Calculated properties

Q: What does r2SCAN meta-GGA give for SrCa2Zn2 intermetallic (Cmmm, #65)?
A: The density of states at the Fermi level is 0.78 per eV per atom.

Task: estimate the r2SCAN+rVV10 result for U2O2IBr (P4mm, #99).
Answer: 6d-projected electron count per U site in the occupied bands 1.4, occupied U 6d band center relative to the valence band maximum -5.72 eV, 5f-projected electron count per U site in the occupied bands 3.2, occupied U 5f band center relative to the valence band maximum -0.48 eV, 2p-projected electron count per O site in the occupied bands 4.7 and occupied O 2p band center relative to the valence band maximum -5.87 eV

Task: estimate the r2SCAN meta-GGA result for Sm2HfS5 (Pnma).
Answer: me*[010] 0.49 mₑ, electron effective mass me* along the c direction 0.77 mₑ and a-axis electron effective mass 0.80 mₑ

Task: estimate the r2SCAN meta-GGA result for Mg3CuAu6 intermetallic (P2_1/m, #11).
Answer: E_form -0.41 eV per atom